DFT results

Ag at the Ca position in Ca₃N₂ (R3̄c, #167) (1/18 substitution) was studied in GGA-PBEsol, where its substitution energy equals 3.0 eV.
a monoclinic ScOF(010) slab (P2₁/c, #14) (slab thickness = 7.7 Å) was studied in HSE06, where its calculated smallest direct gap equals 3.543 eV.
Within r2SCAN+SOC, a neutral In vacancy in Sr₃RhIn₃Sn₂ (P31m, #157) (simulation box of 27 atoms) (remark: doubtful: the average over energy may be far from the value at the Fermi level itself, and can even change the other way) is found to have a density of states within about 0.4 eV of the Fermi level of 0.504 states/eV per atom.
CsAgPbF₆ (P312, #149) was studied in GAM, where its elastic constant C13 equals 14.09 GPa, its elastic constant C33 equals 18.00 GPa, its elastic constant C44 equals 9.44 GPa and its Poisson's ratio (Hill average) equals 0.357.
Within HSE06, Hf₂Nb₂Zn (I4/mmm, #139) (remark: doubtful: it includes the strain energy of another functional's geometry) is found to have a formation energy of -0.1 eV/atom.
Within r²SCAN, Cl at the Se position (6-fold site) in YSc₆Se₈ (I4/mmm, #139) (1/16 substitution) is found to have a lattice constant a of 7.742 Å, a lattice constant c of 10.96 Å, a mean distance from the doped site to its 6 nearest neighbours of 2.916 Å and a change in volume per atom of 0.455 %.
Lu at the Sr position (10-fold site) in Sr₃V₂O₈ (R3̄m, #166) (1/6 substitution) was studied in MS0 (remark: doubtful: it includes the strain energy of another functional's geometry), where its substitution energy equals 1.1 eV.
La₃Au₄Sn₂ (C2/m, #12) was studied in PET-OMat-S (machine-learned potential), where its shear modulus (Hill average) equals 26.57 GPa, its Young's modulus (Hill average) equals 70.92 GPa, its Poisson's ratio (Hill average) equals 0.335, its longitudinal speed of sound in a polycrystal equals 3.216 km/s, its transverse speed of sound in a polycrystal equals 1.603 km/s and its elastic Debye temperature equals 181.4 K.
Within HISS, ScGa₂AlO₆ (C2/c, #15) is found to have a calculated smallest direct gap of 6.183 eV.
Within GGA-PBEsol, Zn substituting for In in antiperovskite Sc3InN (Pm-3m) (1 in 7) is found to have a substitution energy of 0.7 eV.
Within GGA-PBEsol, Ag₂In₃Sn₂ (C2/m, #12) (remark: doubtful) is found to have a density of states within about 0.2 eV of the Fermi level of 0.353 states/eV per atom.
InAl3AsP3 (Pmm2) was studied in r²SCAN, where its shear modulus (Hill average) equals 45.48 GPa, its Young's modulus (Hill average) equals 115.0 GPa, its energy of mixing from InAl3As4 and InAl3P4 in the Pmm2 structure equals 4.260 meV/atom, its Poisson's ratio (Hill average) equals 0.265, its Vickers hardness (empirical estimate) equals 6.867 GPa and its longitudinal speed of sound in a polycrystal equals 6.472 km/s.
TaMo₃C₂N₂ (P6̄m2, #187) was studied in HSE06, where its density of states within about 0.2 eV of the Fermi level equals 0.192 states/eV per atom.
Within HSE06, P substituting for Sb in famatinite Cu3SbS4 (I-42m) (1 in 4) is found to have a density of states within about 0.4 eV of the Fermi level of 0.019 states/eV per atom.
Ag₅In₄ (P1̄, #2) was studied in PET-OMAD-S (machine-learned potential) (remark: doubtful), where its formation energy equals 0.0 eV/atom.
Ba₂TaS₂Se₂ (I4/mmm, #139) was studied in HSEsol, where its density of states within about 0.2 eV of the Fermi level equals 0.442 states/eV per atom.